3C-SiC, Ti dopant on a Si site, neutral charge state; DFT (PBEsol) (remark: from a small supercell, whose images affect the defect strongly); on-site force constant of Ti (in any direction): 23.7 eV/Å²
cubic BP, Ti dopant on a B site, charge state +1, Ti relaxed off-center; r2SCAN meta-GGA; on-site force constant of Ti (softest direction): 6.8 eV/Å²; on-site force constant of Ti (intermediate direction): 26.4 eV/Å²; on-site force constant of Ti (stiffest direction): 26.4 eV/Å²
β-Si₃N₄, Ti dopant on a Si site, neutral charge state; r2SCAN meta-GGA; on-site force constant of Ti (softest direction): 27.7 eV/Å²; on-site force constant of Ti (intermediate direction): 32.6 eV/Å²; on-site force constant of Ti (stiffest direction): 39.0 eV/Å²
ZnInGaO₄ (R3m, rhombohedral), Ti dopant on a Zn site, ordered cell, defect charge +2; DFT (PBEsol) (remark: its small supercell probably lowers the symmetry); on-site force constant of Ti (softest direction): 25.1 eV/Å²; on-site force constant of Ti (intermediate direction): 30.1 eV/Å²; on-site force constant of Ti (stiffest direction): 30.2 eV/Å²
InP, Ti dopant on an In site, in the q = +1 charge state; DFT (PBEsol); on-site force constant of Ti (in any direction): 12.1 eV/Å²
Ge, substitutional Ti, neutral charge state; DFT (PBEsol) (remark: from a small supercell, whose images affect the defect strongly; the host's gap nearly or wholly closes in this functional); on-site force constant of Ti (in any direction): 10.3 eV/Å²